GGA-PBEsol predicts that Nb6Pd3Au (space group Amm2) (remark: without LO-TO splitting) has a highest zone-center phonon of 236 cm⁻¹.